DFT results

* MoNbO5 [Amm2, no. 38], under biaxial strain of -1.5% in the (001) plane: PBEsol (remark: doubtful) net spin moment 0.04 Bohr magnetons per atom
* sodium tetrathiotantalate [I-43m, no. 217]: PBEsol me* 1.23 m_0
* ZrSSe, sheet: LDA me* 0.38 m_0
* WMoO4 [Cmmm]: MACE-MPA-0 (machine-learned potential) (remark: doubtful: it relaxed to a cell whose proportions differ from the given one's by over 8%) shear modulus (VRH average) 69.43 GPa, Young's modulus (Voigt–Reuss–Hill average) 187.2 GPa, VRH Poisson's ratio 0.348, longitudinal wave speed cL in a polycrystal 6.269 km s⁻¹, polycrystalline shear wave velocity 3.028 km s⁻¹, Debye temperature derived from elastic moduli 435.9 K
* MoTe4Ti [P4/mmm, no. 123], under biaxial strain of +1.5% in the (001) plane: r2SCAN mean density of states in a window of roughly ±0.2 eV centred on EF 0.507 states/eV per atom, spin polarisation of the electronic states near the Fermi level 35.37 %, maximum local spin moment 1.883 μ_B
* cadmium iodide, 2D sheet, isotropic in-plane strain of +0.75%: HSE06 valence band maximum below the vacuum level 7.00 eV
* ordered Si0.5Ge0.375Sn0.125 [Cm, no. 8]: PBE atomic volume 23.4 A^3/atom
* sodium lanthanum titanate [P4/mmm, no. 123]: PBEsol atomic volume 11.6 A^3/atom
* S5SbTa [I4mm, no. 107]: MACE-MPA-0 (machine-learned potential) lowest q = 0 optical phonon frequency ν_opt (minus sign if imaginary) -75.06 cm⁻¹
* AsRu2S [Pmm2, no. 25], under 5 GPa pressure: PBE mean density of states in a window of roughly ±0.2 eV centred on EF 0.500 states/eV per atom, average band velocity magnitude at EF 3.798 10⁵ m/s
* CNTaW [P-6, no. 174]: r2SCAN mean density of states in a window of roughly ±0.4 eV centred on EF 0.144 states/eV per atom
* AlO3Sb [R-3c, no. 167]: PBE density 6.084 g/cm^3, average nearest-neighbour interatomic distance 1.999 Å, cell length a 5.360 Å, c 12.95 Å, mean Sb-site bond distance (CN = 12) 2.682 Å